[unimolecular rate theory on ωB97M-V//PBE0-D3(BJ)] gaseous Al(C2H5)2(CH3O), 10 Pa in 100 Pa of N2 (remark: this method missed its lab check on main-group rates): log10 of the total one-step unimolecular decomposition rate in s⁻¹ (100 °C) = -9.0, log10 of the total one-step unimolecular decomposition rate in s⁻¹ (200 °C) = -4.4, log10 of the total one-step unimolecular decomposition rate in s⁻¹ (300 °C) = -1.4, log10 of the total one-step unimolecular decomposition rate in s⁻¹ (400 °C) = 0.7, temperature at which the total one-step unimolecular decomposition rate reaches 0.01 s⁻¹ = 275 °C
[unimolecular rate theory on PBE0-D3(BJ)] gaseous Al(N(CH3)2)2Br, 10 Pa in a N2 background of 100 Pa (remark: the same calculation in ωB97M-V missed its lab check on main-group rates): log10 of the total one-step unimolecular decomposition rate in s⁻¹ (100 °C) = -10.2, log10 of the total one-step unimolecular decomposition rate in s⁻¹ (200 °C) = -5.2, log10 of the total one-step unimolecular decomposition rate in s⁻¹ (300 °C) = -1.9, log10 of the total one-step unimolecular decomposition rate in s⁻¹ (400 °C) = 0.4, temperature at which the total one-step unimolecular decomposition rate reaches 0.01 s⁻¹ = 295 °C
[unimolecular rate theory on ωB97M(2)//PBE0-D3(BJ)] gaseous SiH(CH3)3, 10 Pa in a N2 background of 100 Pa (remark: the same calculation in ωB97M-V missed its lab check on main-group rates): log10 of the total one-step unimolecular decomposition rate in s⁻¹ (100 °C) = -31.6, log10 of the total one-step unimolecular decomposition rate in s⁻¹ (200 °C) = -22.0, log10 of the total one-step unimolecular decomposition rate in s⁻¹ (300 °C) = -15.7, log10 of the total one-step unimolecular decomposition rate in s⁻¹ (400 °C) = -11.0, temperature at which the total one-step unimolecular decomposition rate reaches 0.01 s⁻¹ = 700 °C
[unimolecular rate theory on ωB97M-V//PBE0-D3(BJ)] gaseous Zn(C2H5)I, 10 Pa in a N2 background of 100 Pa (remark: this method missed its lab check on main-group rates): log10 of the total one-step unimolecular decomposition rate in s⁻¹ (100 °C) = -16.4, log10 of the total one-step unimolecular decomposition rate in s⁻¹ (200 °C) = -10.2, log10 of the total one-step unimolecular decomposition rate in s⁻¹ (300 °C) = -6.1, log10 of the total one-step unimolecular decomposition rate in s⁻¹ (400 °C) = -3.1, temperature at which the total one-step unimolecular decomposition rate reaches 0.01 s⁻¹ = 450 °C
[unimolecular rate theory on CCSD(T)//PBE0-D3(BJ)] gaseous SiI3OH, 10 Pa in a N2 background of 100 Pa (remark: the same calculation in ωB97M-V missed its lab check on main-group rates): log10 of the total one-step unimolecular decomposition rate in s⁻¹ (100 °C) = -18.5, log10 of the total one-step unimolecular decomposition rate in s⁻¹ (200 °C) = -11.9, log10 of the total one-step unimolecular decomposition rate in s⁻¹ (300 °C) = -7.5, log10 of the total one-step unimolecular decomposition rate in s⁻¹ (400 °C) = -4.4, temperature at which the total one-step unimolecular decomposition rate reaches 0.01 s⁻¹ = 510 °C
[unimolecular rate theory on ωB97M(2)//PBE0-D3(BJ)] gaseous CH3F, 10 Pa in a N2 background of 100 Pa (remark: the same calculation in ωB97M-V missed its lab check on main-group rates): log10 of the total one-step unimolecular decomposition rate in s⁻¹ (100 °C) = -44.2, log10 of the total one-step unimolecular decomposition rate in s⁻¹ (200 °C) = -32.1, log10 of the total one-step unimolecular decomposition rate in s⁻¹ (300 °C) = -24.3, log10 of the total one-step unimolecular decomposition rate in s⁻¹ (400 °C) = -18.8
[unimolecular rate theory on ωB97M(2)//PBE0-D3(BJ)] gaseous SiH3Br, 10 Pa in a N2 background of 100 Pa (remark: the same calculation in ωB97M-V missed its lab check on main-group rates): log10 of the total one-step unimolecular decomposition rate in s⁻¹ (100 °C) = -24.3, log10 of the total one-step unimolecular decomposition rate in s⁻¹ (200 °C) = -16.5, log10 of the total one-step unimolecular decomposition rate in s⁻¹ (300 °C) = -11.5, log10 of the total one-step unimolecular decomposition rate in s⁻¹ (400 °C) = -8.0, temperature at which the total one-step unimolecular decomposition rate reaches 0.01 s⁻¹ = 705 °C
[unimolecular rate theory on r2SCAN-D4//PBE0-D3(BJ)] gaseous SiF(CH3)3, 10 Pa in a N2 background of 100 Pa (remark: the same calculation in ωB97M-V missed its lab check on main-group rates; faster routes may be missing): log10 of the total one-step unimolecular decomposition rate in s⁻¹ (100 °C) = -32.5, log10 of the total one-step unimolecular decomposition rate in s⁻¹ (200 °C) = -21.6, log10 of the total one-step unimolecular decomposition rate in s⁻¹ (300 °C) = -14.6, log10 of the total one-step unimolecular decomposition rate in s⁻¹ (400 °C) = -9.6, temperature at which the total one-step unimolecular decomposition rate reaches 0.01 s⁻¹ = 650 °C
[unimolecular rate theory on ωB97M-V//PBE0-D3(BJ)] gaseous Al(N(CH3)2)2(acac), 10 Pa in 100 Pa of N2, acac: acetylacetonate (remark: this method missed its lab check on main-group rates): log10 of the total one-step unimolecular decomposition rate in s⁻¹ (100 °C) = -6.7, log10 of the total one-step unimolecular decomposition rate in s⁻¹ (200 °C) = -2.1, log10 of the total one-step unimolecular decomposition rate in s⁻¹ (300 °C) = 0.4, log10 of the total one-step unimolecular decomposition rate in s⁻¹ (400 °C) = 2.3, temperature at which the total one-step unimolecular decomposition rate reaches 0.01 s⁻¹ = 205 °C
[unimolecular rate theory on ωB97M-V//PBE0-D3(BJ)] gaseous CH2CHOH, 10 Pa in 100 Pa of N2 (remark: this method missed its lab check on main-group rates; faster routes may be missing): log10 of the total one-step unimolecular decomposition rate in s⁻¹ (100 °C) = -32.0, log10 of the total one-step unimolecular decomposition rate in s⁻¹ (200 °C) = -22.2, log10 of the total one-step unimolecular decomposition rate in s⁻¹ (300 °C) = -15.8, log10 of the total one-step unimolecular decomposition rate in s⁻¹ (400 °C) = -11.3, temperature at which the total one-step unimolecular decomposition rate reaches 0.01 s⁻¹ = 790 °C
[unimolecular rate theory on ωB97M-V//PBE0-D3(BJ)] gaseous Al(CH2CHCH2)I2, 10 Pa in a N2 background of 100 Pa (remark: this method missed its lab check on main-group rates): log10 of the total one-step unimolecular decomposition rate in s⁻¹ (100 °C) = -13.4, log10 of the total one-step unimolecular decomposition rate in s⁻¹ (200 °C) = -7.8, log10 of the total one-step unimolecular decomposition rate in s⁻¹ (300 °C) = -4.1, log10 of the total one-step unimolecular decomposition rate in s⁻¹ (400 °C) = -1.5, temperature at which the total one-step unimolecular decomposition rate reaches 0.01 s⁻¹ = 380 °C
[unimolecular rate theory on ωB97M-V//PBE0-D3(BJ)] gaseous AlH2(acac), 10 Pa in 100 Pa of N2, acac: acetylacetonate (remark: this method missed its lab check on main-group rates): log10 of the total one-step unimolecular decomposition rate in s⁻¹ (100 °C) = -15.5, log10 of the total one-step unimolecular decomposition rate in s⁻¹ (200 °C) = -9.5, log10 of the total one-step unimolecular decomposition rate in s⁻¹ (300 °C) = -5.6, log10 of the total one-step unimolecular decomposition rate in s⁻¹ (400 °C) = -2.8, temperature at which the total one-step unimolecular decomposition rate reaches 0.01 s⁻¹ = 435 °C
[unimolecular rate theory on ωB97M(2)//PBE0-D3(BJ)] gaseous Al(C2H5)2Cl, 10 Pa in a N2 background of 100 Pa (remark: the same calculation in ωB97M-V missed its lab check on main-group rates): log10 of the total one-step unimolecular decomposition rate in s⁻¹ (100 °C) = -7.9, log10 of the total one-step unimolecular decomposition rate in s⁻¹ (200 °C) = -3.5, log10 of the total one-step unimolecular decomposition rate in s⁻¹ (300 °C) = -0.6, log10 of the total one-step unimolecular decomposition rate in s⁻¹ (400 °C) = 1.5, temperature at which the total one-step unimolecular decomposition rate reaches 0.01 s⁻¹ = 245 °C
[unimolecular rate theory on r2SCAN-D4//PBE0-D3(BJ)] gaseous Al(N(CH3)2)2I, 10 Pa in 100 Pa of N2 (remark: the same calculation in ωB97M-V missed its lab check on main-group rates): log10 of the total one-step unimolecular decomposition rate in s⁻¹ (100 °C) = -8.8, log10 of the total one-step unimolecular decomposition rate in s⁻¹ (200 °C) = -4.1, log10 of the total one-step unimolecular decomposition rate in s⁻¹ (300 °C) = -1.0, log10 of the total one-step unimolecular decomposition rate in s⁻¹ (400 °C) = 1.2, temperature at which the total one-step unimolecular decomposition rate reaches 0.01 s⁻¹ = 265 °C
[unimolecular rate theory on PBE0-D3(BJ)] gaseous SiH2Br2, 10 Pa in a N2 background of 100 Pa (remark: the same calculation in ωB97M-V missed its lab check on main-group rates): log10 of the total one-step unimolecular decomposition rate in s⁻¹ (100 °C) = -24.1, log10 of the total one-step unimolecular decomposition rate in s⁻¹ (200 °C) = -16.2, log10 of the total one-step unimolecular decomposition rate in s⁻¹ (300 °C) = -11.2, log10 of the total one-step unimolecular decomposition rate in s⁻¹ (400 °C) = -7.7, temperature at which the total one-step unimolecular decomposition rate reaches 0.01 s⁻¹ = 675 °C
[unimolecular rate theory on ωB97M(2)//PBE0-D3(BJ)] gaseous cyclo[CH2CH2CH2CH2CH2CH2CHCH], 10 Pa in a N2 background of 100 Pa (remark: the same calculation in ωB97M-V missed its lab check on main-group rates; faster routes may be missing): log10 of the total one-step unimolecular decomposition rate in s⁻¹ (100 °C) = -26.6, log10 of the total one-step unimolecular decomposition rate in s⁻¹ (200 °C) = -18.3, log10 of the total one-step unimolecular decomposition rate in s⁻¹ (300 °C) = -12.8, log10 of the total one-step unimolecular decomposition rate in s⁻¹ (400 °C) = -8.9, temperature at which the total one-step unimolecular decomposition rate reaches 0.01 s⁻¹ = 685 °C
[unimolecular rate theory on CCSD(T)//PBE0-D3(BJ)] gaseous AlH2F, 10 Pa in a N2 background of 100 Pa (remark: the same calculation in ωB97M-V missed its lab check on main-group rates): log10 of the total one-step unimolecular decomposition rate in s⁻¹ (100 °C) = -35.0, log10 of the total one-step unimolecular decomposition rate in s⁻¹ (200 °C) = -25.1, log10 of the total one-step unimolecular decomposition rate in s⁻¹ (300 °C) = -18.7, log10 of the total one-step unimolecular decomposition rate in s⁻¹ (400 °C) = -14.2
[unimolecular rate theory on r2SCAN-D4//PBE0-D3(BJ)] gaseous SiBr3CH3, 10 Pa in a N2 background of 100 Pa (remark: the same calculation in ωB97M-V missed its lab check on main-group rates): log10 of the total one-step unimolecular decomposition rate in s⁻¹ (100 °C) = -28.2, log10 of the total one-step unimolecular decomposition rate in s⁻¹ (200 °C) = -19.0, log10 of the total one-step unimolecular decomposition rate in s⁻¹ (300 °C) = -12.6, log10 of the total one-step unimolecular decomposition rate in s⁻¹ (400 °C) = -8.2, temperature at which the total one-step unimolecular decomposition rate reaches 0.01 s⁻¹ = 630 °C
[unimolecular rate theory on CCSD(T)//PBE0-D3(BJ)] gaseous Al(CH3CH(CH2)CH3)2I, 10 Pa in a N2 background of 100 Pa (remark: the same calculation in ωB97M-V missed its lab check on main-group rates): log10 of the total one-step unimolecular decomposition rate in s⁻¹ (100 °C) = -3.4, log10 of the total one-step unimolecular decomposition rate in s⁻¹ (200 °C) = 0.1, log10 of the total one-step unimolecular decomposition rate in s⁻¹ (300 °C) = 2.4, log10 of the total one-step unimolecular decomposition rate in s⁻¹ (400 °C) = 4.0, temperature at which the total one-step unimolecular decomposition rate reaches 0.01 s⁻¹ = 135 °C
[unimolecular rate theory on ωB97M-V//PBE0-D3(BJ)] gaseous Al(CH3O)(CH3)2, 10 Pa in a N2 background of 100 Pa (remark: this method missed its lab check on main-group rates): log10 of the total one-step unimolecular decomposition rate in s⁻¹ (100 °C) = -14.3, log10 of the total one-step unimolecular decomposition rate in s⁻¹ (200 °C) = -8.5, log10 of the total one-step unimolecular decomposition rate in s⁻¹ (300 °C) = -4.7, log10 of the total one-step unimolecular decomposition rate in s⁻¹ (400 °C) = -2.0, temperature at which the total one-step unimolecular decomposition rate reaches 0.01 s⁻¹ = 400 °C
[unimolecular rate theory on CCSD(T)//PBE0-D3(BJ)] gaseous SiCl3OCH(CH3)2, 10 Pa in a N2 background of 100 Pa (remark: the same calculation in ωB97M-V missed its lab check on main-group rates): log10 of the total one-step unimolecular decomposition rate in s⁻¹ (100 °C) = -18.7, log10 of the total one-step unimolecular decomposition rate in s⁻¹ (200 °C) = -11.8, log10 of the total one-step unimolecular decomposition rate in s⁻¹ (300 °C) = -7.3, log10 of the total one-step unimolecular decomposition rate in s⁻¹ (400 °C) = -4.1, temperature at which the total one-step unimolecular decomposition rate reaches 0.01 s⁻¹ = 490 °C
[unimolecular rate theory on CCSD(T)//PBE0-D3(BJ)] gaseous SiBr2(CH3)2, 10 Pa in a N2 background of 100 Pa (remark: the same calculation in ωB97M-V missed its lab check on main-group rates; faster routes may be missing): log10 of the total one-step unimolecular decomposition rate in s⁻¹ (100 °C) = -30.3, log10 of the total one-step unimolecular decomposition rate in s⁻¹ (200 °C) = -21.0, log10 of the total one-step unimolecular decomposition rate in s⁻¹ (300 °C) = -14.8, log10 of the total one-step unimolecular decomposition rate in s⁻¹ (400 °C) = -10.4, temperature at which the total one-step unimolecular decomposition rate reaches 0.01 s⁻¹ = 685 °C
[unimolecular rate theory on CCSD(T)//PBE0-D3(BJ)] gaseous BH2Br, 10 Pa in a N2 background of 100 Pa (remark: the same calculation in ωB97M-V missed its lab check on main-group rates): log10 of the total one-step unimolecular decomposition rate in s⁻¹ (100 °C) = -40.7, log10 of the total one-step unimolecular decomposition rate in s⁻¹ (200 °C) = -29.7, log10 of the total one-step unimolecular decomposition rate in s⁻¹ (300 °C) = -22.6, log10 of the total one-step unimolecular decomposition rate in s⁻¹ (400 °C) = -17.6
[unimolecular rate theory on PBE0-D3(BJ)] gaseous Al(CH3CH(CH3)O)(C2H5)2, 10 Pa in 100 Pa of N2 (remark: the same calculation in ωB97M-V missed its lab check on main-group rates): log10 of the total one-step unimolecular decomposition rate in s⁻¹ (100 °C) = -7.9, log10 of the total one-step unimolecular decomposition rate in s⁻¹ (200 °C) = -3.5, log10 of the total one-step unimolecular decomposition rate in s⁻¹ (300 °C) = -0.6, log10 of the total one-step unimolecular decomposition rate in s⁻¹ (400 °C) = 1.5, temperature at which the total one-step unimolecular decomposition rate reaches 0.01 s⁻¹ = 245 °C
[unimolecular rate theory on ωB97M-V//PBE0-D3(BJ)] gaseous AlH3, 10 Pa in a N2 background of 100 Pa (remark: this method missed its lab check on main-group rates): log10 of the total one-step unimolecular decomposition rate in s⁻¹ (100 °C) = -26.8, log10 of the total one-step unimolecular decomposition rate in s⁻¹ (200 °C) = -18.8, log10 of the total one-step unimolecular decomposition rate in s⁻¹ (300 °C) = -13.6, log10 of the total one-step unimolecular decomposition rate in s⁻¹ (400 °C) = -10.0
[unimolecular rate theory on CCSD(T)//PBE0-D3(BJ)] gaseous BH2F, 10 Pa in a N2 background of 100 Pa (remark: the same calculation in ωB97M-V missed its lab check on main-group rates): log10 of the total one-step unimolecular decomposition rate in s⁻¹ (100 °C) = -43.9, log10 of the total one-step unimolecular decomposition rate in s⁻¹ (200 °C) = -32.2, log10 of the total one-step unimolecular decomposition rate in s⁻¹ (300 °C) = -24.7, log10 of the total one-step unimolecular decomposition rate in s⁻¹ (400 °C) = -19.4